First-principles data

Task: estimate the RPBE result for interstitial C at the (131) twin boundary in C54 TiSi2 (one solute atom per 0.73 nm², with a the shortest axis and c the longest) (remark: not checked against measurements).
Answer: segregation energy at the most stable site, relative to an interstitial site in bulk TiSi₂ (negative = favourable) -1.25 eV

Q: What does RPBE give for interstitial N at the coincidence interface of C54 TiSi2(001) with Si-terminated 3C-SiC(111) (one solute atom per 0.59 nm², matched at 3:7 surface cells, rotated by 10.7°, SiC strained by 1.6% and 1%, with a the shortest axis and c the longest) (remark: not checked against measurements; an idealized interface, with no sites tried inside the SiC)?
A: The segregation energy at the most stable site, relative to an interstitial site in bulk TiSi₂ (negative = favourable) is -2.37 eV.

Task: estimate the r2SCAN meta-GGA result for interstitial C at the metastable form of the coincidence interface of C54 TiSi2(001) with N-terminated TiN(111) (one solute atom per 1.38 nm², matched at 7:19 surface cells, rotated by 4.2°, TiN strained by -3.1% and -3.6%, with a the shortest axis and c the longest) (remark: not checked against measurements; an idealized interface, with no sites tried inside the TiN; the clean interface may be only metastable).
Answer: segregation energy at the most stable site, relative to an interstitial site in bulk TiSi₂ (negative = favourable) -2.23 eV